Calculations on CHCHCCCH* dissociation into C2H2* and CHCC* on the Co/Si-terminated CoSi2(110) surface with r2SCAN+rVV10//rev-vdW-DF2 (remark: the same calculation in rev-vdW-DF2 missed its lab check; the surface itself rearranges) yield an activation barrier from the adsorbed reactant of 1.37 eV.